Relaxed structures from a DFT study of these cases:
- B on Si's site with added H near the interface of SiO2 on Si(001) (model 3)
- B on Si's site near the interface of SiO2 on Si(001) (model 3)

They can include metastable forms and reference structures, such as a clean host or a free molecule. Learned potentials proposed many of the starting structures, and made any amorphous part.

A periodic cell (BH7O69Si132), relaxed in r2SCAN:
209
Lattice="10.8886 0 0 0 10.8886 0 0.5359 0.1607 30.0152" pbc="T T T"
O 8.317 2.696 0.248
O 2.808 8.184 0.155
Si 4.398 4.101 0.641
Si 1.653 7.093 0.61
Si 3.929 9.305 0.631
Si 1.283 1.277 0.727
Si 7.246 1.553 0.777
Si 9.43 3.766 0.836
Si 7.445 7.367 0.785
Si 9.136 9.092 0.756
Si 2.813 5.403 1.853
Si 2.828 0.023 1.979
Si 8.319 5.504 1.982
Si 0.089 8.197 1.978
Si 5.567 8.2 1.957
Si 5.673 2.76 2.061
Si 8.294 10.838 2.107
Si 10.925 2.61 2.185
Si 4.226 1.376 3.337
Si 1.483 4.081 3.329
Si 4.204 6.754 3.278
Si 6.979 4.142 3.415
Si 9.709 6.781 3.386
Si 1.454 9.557 3.36
Si 6.835 9.556 3.419
Si 9.625 1.26 3.532
Si 2.851 2.729 4.697
Si 0.157 5.426 4.748
Si 5.547 5.454 4.723
Si 2.835 8.142 4.667
Si 8.273 8.157 4.7
Si 5.529 0.031 4.778
Si 8.285 2.716 4.79
Si 0.14 10.838 4.825
Si 1.499 1.369 6.098
Si 6.915 1.355 6.147
Si 4.201 4.084 6.082
Si 9.675 4.074 6.113
Si 1.485 6.812 6.103
Si 6.915 6.806 6.08
Si 4.177 9.509 6.079
Si 9.626 9.488 6.121
Si 8.287 5.443 7.435
Si 5.567 8.174 7.448
Si 2.833 10.876 7.447
Si 0.135 2.71 7.47
Si 5.555 2.732 7.459
Si 2.849 5.45 7.45
Si 10.953 8.123 7.487
Si 8.269 10.833 7.501
Si 4.215 1.344 8.79
Si 9.638 1.353 8.827
Si 1.481 4.097 8.811
Si 6.932 4.089 8.804
Si 4.215 6.81 8.815
Si 1.462 9.508 8.799
Si 9.499 6.861 8.877
Si 6.996 9.383 8.893
B 8.121 7.986 9.946
Si 10.968 5.463 10.135
Si 5.586 10.871 10.134
Si 8.289 2.738 10.187
Si 2.896 2.751 10.156
Si 5.627 5.489 10.168
Si 2.845 8.186 10.171
Si 11.065 10.927 10.166
H 9.011 8.808 10.488
Si 7.075 6.933 11.379
Si 1.552 1.393 11.525
Si 6.864 1.399 11.519
Si 4.27 4.115 11.526
Si 9.678 4.097 11.542
Si 1.497 6.764 11.492
Si 4.197 9.591 11.52
Si 9.758 9.634 11.635
Si 5.625 8.216 12.755
Si 8.179 10.871 12.83
Si 11.066 2.725 12.858
Si 2.912 5.457 12.877
Si 8.316 5.506 12.856
Si 10.989 8.062 12.855
Si 2.867 10.937 12.943
Si 5.568 2.783 12.973
Si 9.613 1.322 14.067
Si 1.45 9.451 14.128
Si 1.572 4.067 14.227
Si 4.314 6.898 14.164
Si 6.982 4.193 14.301
Si 9.651 6.788 14.329
Si 6.874 9.514 14.253
Si 4.21 1.425 14.379
Si 10.893 10.754 15.388
Si 8.381 2.702 15.509
Si 2.847 8.178 15.494
Si 11.106 5.4 15.586
Si 5.771 5.764 15.636
Si 8.264 8.203 15.643
Si 5.584 10.911 15.671
Si 3.052 2.984 15.761
O 1.072 0.892 16.094
Si 10.116 3.654 16.776
Si 7.268 1.171 16.907
Si 4.223 4.644 16.862
Si 1.799 6.58 16.872
Si 4.009 9.636 16.884
Si 9.404 9.771 16.906
Si 0.825 2.013 17.239
O 2.34 2.614 17.252
Si 6.914 7.134 17.25
O 3.018 5.626 17.418
O 8.356 10.935 17.422
H 3.087 10.559 17.604
O 5.017 4.034 18.147
H 9.705 4.03 18.141
O 6.747 2.013 18.206
O 1.075 7.244 18.172
O 9.98 9.013 18.244
Si 5.381 8.539 18.381
O 11.194 1.214 18.547
Si 6.312 3.418 18.88
O 7.562 4.461 18.903
O 9.566 6.445 18.938
Si 10.62 7.689 18.943
Si 7.99 6.028 19.127
O 5.996 9.818 19.235
O 4.769 7.518 19.523
Si 10.919 1.227 20.137
O 5.85 3.124 20.384
O 11.055 8.116 20.441
O 9.33 1.167 20.504
O 4.672 0.788 20.747
O 0.671 2.594 20.68
O 7.726 6.32 20.718
Si 5.656 10.398 20.718
O 0.702 10.763 20.744
O 3.261 2.956 21.009
Si 4.564 7.664 21.131
Si 4.724 2.337 21.228
O 1.594 4.956 21.409
Si 10.938 9.423 21.389
O 7.04 10.884 21.371
O 3.041 7.254 21.483
O 4.92 9.199 21.533
Si 8.6 0.235 21.627
Si 1.788 3.336 21.571
O 9.355 9.691 21.632
O 5.523 6.679 21.972
Si 7.017 6.104 22.168
Si 2.337 6.064 22.324
O 6.985 4.546 22.631
O 5.219 2.508 22.763
O 0.786 9.154 22.792
O 8.76 0.936 23.066
O 1.535 2.811 23.074
O 3.482 5.238 23.117
O 1.355 6.687 23.438
O 7.724 6.952 23.356
Si 6.21 3.487 23.597
H 1.982 3.226 23.82
Si 0.671 8.051 23.965
O 10.027 7.724 24.271
O 7.22 2.551 24.44
Si 8.095 1.19 24.509
O 5.343 4.341 24.666
Si 3.924 5.104 24.657
Si 8.584 7.201 24.705
O 7.18 10.79 24.925
O 2.748 4.193 25.316
O 4.049 6.556 25.338
O 1.364 8.61 25.294
O 9.317 1.415 25.542
O 8.715 5.797 25.52
O 7.951 8.351 25.666
O 5.434 8.815 25.73
Si 6.88 9.541 25.925
H 2.83 10.588 25.88
O 0.756 2.677 26.166
Si 4.541 7.646 26.434
Si 2.144 9.425 26.452
Si 2.035 3.554 26.62
Si 10.156 2.221 26.657
O 9.354 3.596 26.993
Si 8.967 5.175 26.996
O 3.245 8.382 27.071
O 3.12 2.602 27.342
O 5.292 4.138 27.427
O 6.929 10.165 27.427
O 5.4 6.82 27.543
O 1.632 4.77 27.595
O 1.091 9.944 27.569
O 5.375 1.429 27.746
O 10.184 6.017 27.69
O 7.604 5.35 27.839
O 10.356 1.181 27.891
Si 4.571 2.803 28.021
Si 6.02 5.431 28.109
Si 6.152 0.212 28.497
Si 0.575 5.517 28.561
Si 11.021 10.755 28.589
O 9.909 9.733 29.194
O 1.369 6.717 29.295
O 5.095 10.172 29.305
H 7.695 7.29 29.366
O 7.213 0.906 29.491
O 4.415 3.096 29.608
O 10.902 4.438 29.616
H 2.342 2.378 29.749
O 5.761 5.343 29.715
O 0.955 0.324 29.9

A periodic cell (BH7O69Si132, charge -1, net moment 1 μB), relaxed in r2SCAN:
209
Lattice="10.8886 0 0 0 10.8886 0 0.5359 0.1607 30.0152" pbc="T T T"
O 2.807 8.195 0.157
O 8.315 2.708 0.252
Si 1.655 7.102 0.624
Si 3.931 9.314 0.641
Si 1.289 1.294 0.741
Si 4.404 4.111 0.656
Si 7.249 1.564 0.791
Si 9.428 3.778 0.848
Si 7.45 7.386 0.8
Si 9.143 9.11 0.778
Si 2.817 5.414 1.867
Si 2.835 0.035 1.986
Si 8.325 5.522 1.994
Si 0.094 8.207 1.997
Si 5.568 8.214 1.971
Si 5.678 2.768 2.075
Si 8.298 10.857 2.128
Si 10.923 2.62 2.196
Si 1.482 4.091 3.342
Si 4.212 6.763 3.296
Si 4.229 1.385 3.353
Si 6.988 4.154 3.423
Si 9.708 6.799 3.41
Si 1.469 9.567 3.37
Si 6.839 9.569 3.435
Si 9.629 1.279 3.557
Si 2.854 2.741 4.71
Si 5.562 5.463 4.736
Si 2.844 8.151 4.688
Si 8.271 8.177 4.729
Si 5.532 0.042 4.797
Si 8.296 2.749 4.815
Si 0.158 5.439 4.766
Si 0.153 10.845 4.831
Si 1.5 1.383 6.107
Si 4.202 4.1 6.091
Si 1.482 6.826 6.122
Si 6.908 6.822 6.111
Si 4.178 9.524 6.108
Si 9.633 9.518 6.14
Si 6.908 1.392 6.156
Si 9.671 4.115 6.156
Si 0.14 2.727 7.482
Si 5.555 2.76 7.475
Si 2.852 5.458 7.463
Si 8.307 5.507 7.502
Si 10.955 8.135 7.51
Si 5.551 8.176 7.484
Si 2.829 10.891 7.461
Si 8.294 10.911 7.499
H 7.962 8.508 7.705
Si 4.226 1.347 8.793
Si 1.5 4.089 8.824
Si 6.946 4.107 8.821
Si 4.211 6.806 8.845
Si 1.459 9.522 8.81
Si 9.666 1.369 8.854
Si 7.161 9.295 8.88
Si 9.525 6.925 8.978
Si 10.996 5.455 10.145
Si 5.604 10.877 10.122
Si 2.883 2.715 10.172
Si 8.292 2.739 10.2
Si 5.646 5.5 10.196
B 8.323 8.117 10.178
Si 2.833 8.181 10.182
Si 10.967 10.822 10.2
Si 7.118 6.958 11.389
Si 9.479 9.335 11.355
Si 1.503 1.328 11.502
Si 6.885 1.373 11.531
Si 4.27 4.099 11.523
Si 9.688 4.094 11.548
Si 1.494 6.762 11.52
Si 4.215 9.579 11.505
Si 10.922 8.092 12.781
Si 5.633 8.205 12.757
Si 8.232 10.789 12.752
Si 11.065 2.698 12.85
Si 2.918 5.444 12.879
Si 8.319 5.498 12.864
Si 2.86 10.92 12.925
Si 5.569 2.765 12.965
Si 9.604 1.274 14.023
Si 1.421 9.425 14.08
Si 1.57 4.049 14.214
Si 4.315 6.889 14.159
Si 6.886 9.525 14.231
Si 6.984 4.173 14.292
Si 9.669 6.788 14.31
Si 4.205 1.409 14.365
Si 10.892 10.736 15.362
Si 8.381 2.662 15.472
Si 2.822 8.164 15.466
Si 11.103 5.385 15.573
Si 5.775 5.75 15.627
Si 8.263 8.193 15.621
Si 3.051 2.971 15.747
Si 5.583 10.897 15.659
O 1.069 0.863 16.094
Si 10.106 3.629 16.744
Si 4.224 4.632 16.848
Si 7.271 1.156 16.893
Si 1.798 6.561 16.856
Si 3.996 9.618 16.858
Si 9.402 9.756 16.883
Si 0.821 2.001 17.218
O 2.337 2.6 17.24
Si 6.915 7.131 17.236
O 3.022 5.616 17.412
O 8.358 10.92 17.419
H 3.086 10.539 17.598
O 5.014 4.018 18.14
H 9.682 3.995 18.109
O 6.762 2.006 18.199
O 1.08 7.223 18.168
O 9.986 9.003 18.229
Si 5.371 8.527 18.358
O 11.201 1.221 18.547
Si 6.315 3.409 18.865
O 7.559 4.46 18.909
O 9.568 6.435 18.937
Si 10.623 7.678 18.924
Si 7.987 6.029 19.112
O 5.981 9.809 19.224
O 4.764 7.512 19.518
Si 10.92 1.224 20.129
O 5.854 3.113 20.374
O 11.054 8.108 20.429
O 9.33 1.161 20.5
O 0.668 2.583 20.7
O 7.728 6.324 20.712
Si 5.652 10.389 20.703
O 0.7 10.758 20.738
O 4.669 0.78 20.751
O 3.263 2.95 21.011
Si 4.565 7.658 21.121
Si 4.729 2.331 21.218
O 1.595 4.947 21.417
Si 10.936 9.414 21.373
O 7.038 10.873 21.359
O 3.042 7.249 21.485
O 4.92 9.192 21.53
Si 8.597 0.227 21.614
Si 1.792 3.327 21.576
O 9.354 9.684 21.627
O 5.522 6.674 21.969
Si 7.019 6.106 22.157
Si 2.338 6.061 22.324
O 6.989 4.547 22.626
O 5.223 2.507 22.756
O 0.784 9.148 22.779
O 8.754 0.927 23.057
O 1.55 2.808 23.085
O 3.483 5.237 23.122
O 1.353 6.683 23.438
O 7.722 6.951 23.353
Si 6.214 3.487 23.588
H 2.001 3.23 23.824
Si 0.669 8.051 23.956
O 10.025 7.728 24.267
O 7.225 2.553 24.432
Si 8.101 1.192 24.501
O 5.347 4.338 24.662
Si 3.932 5.106 24.659
Si 8.582 7.204 24.701
O 7.187 10.796 24.93
O 2.756 4.203 25.327
O 4.065 6.562 25.334
O 1.364 8.613 25.285
O 9.329 1.426 25.526
O 8.717 5.802 25.519
O 7.95 8.354 25.663
O 5.435 8.825 25.741
Si 6.885 9.548 25.933
H 2.831 10.585 25.88
O 0.764 2.687 26.173
Si 4.545 7.649 26.438
Si 2.14 9.424 26.449
Si 2.043 3.562 26.631
Si 10.16 2.227 26.653
O 9.354 3.6 26.986
Si 8.972 5.181 26.997
O 3.24 8.379 27.065
O 3.13 2.608 27.348
O 5.301 4.143 27.429
O 6.939 10.173 27.433
O 5.403 6.823 27.546
O 1.64 4.776 27.607
O 1.083 9.943 27.561
O 10.194 6.02 27.684
O 5.384 1.434 27.752
O 7.609 5.36 27.839
O 10.352 1.181 27.881
Si 4.58 2.809 28.031
Si 6.027 5.436 28.118
Si 6.159 0.217 28.509
Si 0.578 5.523 28.571
Si 11.026 10.764 28.592
O 9.92 9.749 29.211
O 1.37 6.725 29.303
O 5.101 10.172 29.305
H 7.703 7.312 29.378
O 7.22 0.913 29.499
O 4.427 3.106 29.614
O 10.895 4.443 29.616
O 5.768 5.349 29.72
H 2.351 2.411 29.777
O 0.982 0.349 29.878

A periodic cell (BH7O69Si132, charge -1, net moment 1 μB), relaxed in r2SCAN:
209
Lattice="10.8886 0 0 0 10.8886 0 0.5359 0.1607 30.0152" pbc="T T T"
O 2.83 8.176 0.156
O 8.335 2.687 0.254
Si 4.422 4.096 0.647
Si 1.677 7.085 0.623
Si 3.95 9.298 0.641
Si 1.308 1.273 0.73
Si 7.263 1.547 0.789
Si 9.449 3.756 0.848
Si 7.481 7.358 0.781
Si 9.165 9.082 0.757
Si 2.841 5.396 1.863
Si 2.847 0.017 1.987
Si 8.343 5.497 1.991
Si 0.116 8.192 1.989
Si 5.605 8.194 1.95
Si 5.693 2.758 2.074
Si 8.315 10.822 2.106
Si 0.06 2.598 2.189
Si 4.244 1.37 3.349
Si 1.506 4.07 3.333
Si 4.258 6.746 3.27
Si 7.005 4.137 3.429
Si 9.733 6.776 3.395
Si 1.485 9.546 3.376
Si 6.858 9.55 3.43
Si 9.65 1.235 3.528
Si 2.871 2.724 4.711
Si 0.182 5.417 4.747
Si 5.582 5.457 4.744
Si 2.905 8.137 4.652
Si 8.295 8.153 4.714
Si 5.548 0.027 4.79
Si 8.31 2.69 4.78
Si 0.158 10.823 4.839
Si 1.514 1.36 6.108
Si 9.698 4.048 6.097
Si 4.226 4.085 6.092
Si 1.555 6.8 6.059
Si 6.936 6.825 6.115
Si 4.215 9.502 6.109
Si 9.631 9.487 6.144
Si 6.933 1.353 6.158
Si 8.299 5.394 7.407
Si 0.185 8.141 7.41
Si 0.148 2.701 7.479
Si 5.575 2.739 7.471
Si 2.876 5.448 7.46
Si 5.615 8.201 7.512
Si 8.269 10.838 7.529
Si 2.849 10.871 7.457
Si 9.869 6.589 8.635
Si 9.651 1.347 8.837
Si 4.215 1.357 8.795
Si 1.534 4.051 8.81
Si 6.941 4.101 8.832
Si 4.23 6.818 8.83
Si 1.464 9.526 8.82
Si 6.985 9.468 8.997
H 8.806 7.619 9.519
Si 2.889 2.704 10.169
Si 8.285 2.728 10.196
Si 0.186 5.372 10.173
Si 5.637 5.511 10.193
Si 2.839 8.185 10.178
Si 10.95 10.825 10.197
Si 5.55 10.923 10.159
B 8.075 8.354 10.302
Si 7.031 6.997 11.434
Si 9.436 9.409 11.399
Si 1.48 1.339 11.501
Si 4.255 4.114 11.522
Si 9.656 4.102 11.548
Si 1.483 6.787 11.52
Si 4.173 9.605 11.53
Si 6.856 1.406 11.554
Si 11.042 2.713 12.848
Si 10.882 8.107 12.767
Si 5.572 8.232 12.799
Si 8.2 10.84 12.795
Si 2.899 5.461 12.878
Si 8.292 5.531 12.854
Si 2.818 10.936 12.941
Si 5.546 2.795 12.979
Si 9.578 1.318 14.052
Si 1.375 9.439 14.08
Si 1.55 4.063 14.21
Si 4.267 6.907 14.186
Si 6.857 9.544 14.249
Si 6.961 4.205 14.295
Si 9.647 6.802 14.309
Si 4.179 1.425 14.37
Si 10.861 10.758 15.369
Si 8.352 2.701 15.495
Si 2.775 8.187 15.48
Si 11.082 5.398 15.569
Si 5.747 5.772 15.635
Si 8.243 8.209 15.625
Si 3.029 2.989 15.746
Si 5.552 10.916 15.671
O 1.055 0.871 16.096
Si 10.089 3.649 16.758
Si 7.241 1.175 16.9
Si 4.199 4.646 16.853
Si 1.77 6.575 16.862
Si 3.965 9.632 16.87
Si 9.377 9.775 16.89
Si 0.803 2.013 17.217
O 2.315 2.618 17.24
Si 6.893 7.146 17.238
O 2.997 5.632 17.415
O 8.328 10.937 17.422
H 3.064 10.552 17.622
O 4.986 4.03 18.147
H 9.693 4.022 18.13
O 6.731 2.015 18.212
O 1.052 7.23 18.176
O 9.962 9.019 18.234
Si 5.352 8.539 18.36
O 11.182 1.229 18.544
Si 6.288 3.423 18.87
O 7.535 4.47 18.902
O 9.541 6.451 18.939
Si 10.597 7.692 18.928
Si 7.962 6.039 19.111
O 5.965 9.821 19.224
O 4.761 7.518 19.525
Si 10.904 1.235 20.126
O 5.831 3.133 20.382
O 11.034 8.121 20.431
O 9.316 1.172 20.499
O 0.652 2.596 20.692
O 7.709 6.326 20.713
Si 5.641 10.399 20.704
O 0.687 10.77 20.737
O 4.657 0.79 20.75
O 3.245 2.952 21.024
Si 4.56 7.667 21.127
Si 4.713 2.339 21.225
O 1.586 4.958 21.408
Si 10.925 9.427 21.375
O 7.027 10.884 21.358
O 3.036 7.258 21.486
O 4.913 9.202 21.534
Si 8.586 0.239 21.616
Si 1.772 3.338 21.575
O 9.344 9.697 21.635
O 5.514 6.686 21.983
Si 7.01 6.108 22.162
Si 2.331 6.067 22.32
O 6.98 4.548 22.629
O 5.214 2.507 22.761
O 0.783 9.159 22.776
O 8.742 0.942 23.057
O 1.514 2.825 23.084
O 3.473 5.239 23.117
O 1.345 6.689 23.433
O 7.725 6.946 23.356
Si 6.206 3.487 23.591
H 1.968 3.24 23.825
Si 0.67 8.061 23.951
O 10.025 7.744 24.264
O 7.214 2.553 24.441
Si 8.093 1.195 24.505
O 5.339 4.342 24.661
Si 3.923 5.106 24.653
Si 8.588 7.204 24.7
O 7.185 10.792 24.931
O 2.749 4.197 25.319
O 4.054 6.56 25.331
O 1.373 8.619 25.276
O 9.324 1.424 25.529
O 8.741 5.803 25.516
O 7.951 8.348 25.665
O 5.438 8.818 25.738
Si 6.886 9.542 25.932
H 2.856 10.581 25.869
O 0.769 2.672 26.171
Si 4.546 7.643 26.434
Si 2.154 9.426 26.44
Si 2.046 3.551 26.626
Si 10.163 2.22 26.653
O 9.365 3.598 26.986
Si 8.985 5.179 26.994
O 3.245 8.376 27.064
O 3.138 2.601 27.338
O 5.309 4.132 27.421
O 6.943 10.163 27.433
O 5.404 6.813 27.54
O 1.1 9.954 27.548
O 1.644 4.766 27.6
O 5.389 1.423 27.741
O 10.202 6.015 27.694
O 7.615 5.355 27.823
O 10.354 1.174 27.882
Si 4.589 2.799 28.022
Si 6.033 5.426 28.108
Si 6.164 0.21 28.506
Si 0.589 5.511 28.573
Si 11.035 10.756 28.584
O 9.937 9.725 29.19
O 1.389 6.708 29.305
O 5.106 10.169 29.306
H 7.734 7.278 29.361
O 7.223 0.911 29.494
O 4.441 3.093 29.607
O 10.911 4.426 29.615
O 5.783 5.336 29.711
H 2.371 2.377 29.755
O 0.982 0.333 29.879

A periodic cell (BH7O69Si132, charge -2), relaxed in r2SCAN:
209
Lattice="10.8886 0 0 0 10.8886 0 0.5359 0.1607 30.0152" pbc="T T T"
O 2.816 8.189 0.149
O 8.324 2.698 0.249
Si 1.663 7.1 0.631
Si 3.936 9.307 0.65
Si 4.413 4.107 0.669
Si 1.301 1.29 0.754
Si 7.255 1.56 0.801
Si 7.465 7.377 0.808
Si 9.155 9.102 0.788
Si 9.432 3.771 0.853
Si 2.821 5.409 1.872
Si 2.84 0.025 2.001
Si 8.333 5.51 2.004
Si 0.109 8.203 2.007
Si 5.58 8.208 1.972
Si 5.687 2.766 2.089
Si 8.304 10.848 2.132
Si 0.04 2.618 2.199
Si 4.218 6.761 3.293
Si 4.238 1.377 3.364
Si 1.491 4.083 3.352
Si 6.99 4.155 3.444
Si 9.722 6.788 3.412
Si 1.47 9.566 3.394
Si 6.851 9.557 3.443
Si 9.633 1.277 3.556
Si 2.861 2.733 4.723
Si 5.563 5.479 4.75
Si 2.865 8.15 4.694
Si 8.287 8.16 4.729
Si 5.544 0.033 4.806
Si 8.297 2.733 4.822
Si 0.169 5.431 4.778
Si 0.135 10.841 4.848
Si 1.506 1.369 6.117
Si 4.216 4.092 6.1
Si 1.525 6.806 6.122
Si 6.937 6.819 6.122
Si 4.205 9.509 6.126
Si 6.926 1.366 6.175
Si 9.691 4.08 6.158
Si 9.634 9.482 6.158
Si 0.157 2.714 7.498
Si 5.561 2.741 7.48
Si 2.868 5.441 7.479
Si 8.298 5.448 7.474
Si 11.019 8.139 7.481
Si 5.615 8.193 7.505
Si 8.279 10.847 7.522
Si 2.847 10.885 7.466
H 8.412 8.06 7.675
Si 4.215 1.357 8.811
Si 9.651 1.353 8.842
Si 1.472 4.118 8.848
Si 6.946 4.088 8.828
Si 4.229 6.821 8.834
Si 9.334 7.114 8.777
Si 1.479 9.52 8.816
Si 7.087 9.373 8.951
Si 10.915 5.537 10.062
Si 5.597 10.88 10.123
Si 2.865 2.732 10.166
Si 8.296 2.732 10.208
Si 5.648 5.504 10.19
Si 2.84 8.178 10.191
B 8.259 8.179 10.188
Si 10.963 10.819 10.194
Si 7.108 6.973 11.389
Si 9.465 9.341 11.355
Si 1.492 1.336 11.498
Si 6.87 1.382 11.536
Si 4.262 4.109 11.518
Si 9.701 4.125 11.513
Si 1.463 6.746 11.483
Si 4.202 9.596 11.515
Si 11.049 2.715 12.833
Si 8.316 5.501 12.847
Si 10.918 8.093 12.763
Si 5.618 8.212 12.758
Si 8.226 10.802 12.754
Si 2.901 5.458 12.86
Si 2.842 10.925 12.928
Si 5.562 2.777 12.964
Si 9.597 1.291 14.02
Si 1.401 9.43 14.075
Si 1.563 4.055 14.2
Si 4.297 6.896 14.152
Si 6.879 9.53 14.226
Si 6.978 4.186 14.283
Si 9.663 6.792 14.296
Si 4.194 1.417 14.361
Si 10.877 10.744 15.357
Si 8.37 2.673 15.469
Si 2.808 8.172 15.462
Si 11.097 5.391 15.562
Si 5.765 5.76 15.618
Si 8.26 8.197 15.613
Si 3.043 2.981 15.737
Si 5.575 10.904 15.654
O 1.061 0.855 16.105
Si 10.098 3.638 16.737
Si 4.216 4.641 16.838
Si 1.79 6.566 16.847
Si 7.262 1.162 16.886
Si 3.989 9.622 16.854
Si 9.391 9.763 16.877
Si 0.814 2.01 17.209
O 2.328 2.609 17.236
Si 6.909 7.136 17.228
O 3.015 5.623 17.413
O 8.345 10.924 17.423
H 3.088 10.537 17.613
O 5.003 4.026 18.137
H 9.689 3.999 18.11
O 6.753 2.009 18.201
O 1.072 7.225 18.167
O 9.975 9.011 18.231
Si 5.368 8.529 18.348
O 11.199 1.241 18.552
Si 6.305 3.415 18.856
O 7.549 4.464 18.913
O 9.56 6.439 18.94
Si 10.614 7.683 18.914
Si 7.976 6.037 19.103
O 5.979 9.808 19.227
O 4.763 7.516 19.519
Si 10.911 1.23 20.127
O 5.841 3.12 20.369
O 11.048 8.11 20.424
O 9.322 1.165 20.501
O 0.653 2.583 20.722
O 7.724 6.328 20.712
Si 5.648 10.389 20.701
O 0.69 10.762 20.736
O 4.664 0.781 20.752
O 3.254 2.946 21.019
Si 4.565 7.661 21.119
Si 4.724 2.333 21.214
O 1.592 4.948 21.422
Si 10.929 9.415 21.365
O 7.031 10.877 21.365
O 3.042 7.251 21.487
O 4.915 9.195 21.534
Si 8.591 0.228 21.613
Si 1.785 3.328 21.585
O 9.346 9.684 21.625
O 5.519 6.679 21.974
Si 7.018 6.109 22.154
Si 2.338 6.063 22.325
O 6.988 4.55 22.627
O 5.222 2.509 22.753
O 0.778 9.15 22.773
O 8.753 0.924 23.058
O 1.548 2.817 23.098
O 3.48 5.239 23.126
O 1.35 6.687 23.437
O 7.722 6.952 23.354
Si 6.213 3.488 23.584
H 1.999 3.243 23.834
Si 0.668 8.057 23.952
O 10.025 7.733 24.268
O 7.225 2.552 24.428
Si 8.102 1.193 24.503
O 5.346 4.336 24.66
Si 3.932 5.106 24.662
Si 8.582 7.205 24.702
O 7.188 10.797 24.935
O 2.756 4.203 25.33
O 4.068 6.561 25.335
O 1.369 8.621 25.276
O 9.333 1.431 25.523
O 8.722 5.803 25.517
O 7.95 8.355 25.664
O 5.437 8.824 25.744
Si 6.885 9.55 25.94
H 2.84 10.584 25.88
O 0.768 2.686 26.179
Si 4.547 7.647 26.442
Si 2.142 9.425 26.448
Si 2.046 3.563 26.64
Si 10.162 2.226 26.657
O 9.356 3.601 26.981
Si 8.977 5.183 26.998
O 3.239 8.375 27.061
O 3.135 2.61 27.35
O 5.305 4.142 27.427
O 6.939 10.174 27.437
O 5.404 6.821 27.547
O 1.642 4.78 27.608
O 1.081 9.947 27.551
O 5.386 1.432 27.748
O 10.201 6.022 27.679
O 7.611 5.361 27.832
O 10.35 1.175 27.879
Si 4.587 2.808 28.037
Si 6.03 5.433 28.124
Si 6.159 0.217 28.518
Si 0.58 5.525 28.579
Si 11.032 10.763 28.597
O 9.932 9.744 29.215
O 1.372 6.726 29.305
O 5.098 10.173 29.306
H 7.723 7.303 29.384
O 7.22 0.918 29.5
O 4.441 3.105 29.616
O 10.888 4.438 29.608
O 5.775 5.344 29.721
H 2.371 2.408 29.795
O 1.001 0.355 29.865
